Calculated properties

DFT-r2SCAN predicts that KSr(CO₃)F (space group P6̄m2) has a largest d_33 over all crystal orientations of 9.5 pC/N, a maximum longitudinal piezoelectric stress coefficient of 0.47 C m⁻², a piezoelectric voltage coefficient g_33 along the direction of its maximum of 75.3 mV m/N, a d_h of 0.0 pC/N and a maximum shear-mode piezoelectric charge coefficient of 19.0 pC/N.

DFT-r2SCAN predicts that CsNbB₂O₆ (space group Pmn2₁) has a largest d_33 over all crystal orientations of 5.8 pC/N, a maximum longitudinal piezoelectric stress coefficient of 0.50 C m⁻², a maximum effective transverse piezoelectric coefficient e31,f of 0.83 C m⁻², a piezoelectric voltage coefficient g_33 along the direction of its maximum of 70.1 mV m/N, a maximum piezoelectric energy-harvesting FOM (e31,f)²/(ε_0ε_r) of 7.4 GPa and a lowest principal piezoelectric d coefficient (E ∥ polar axis) of -1.4 pC/N.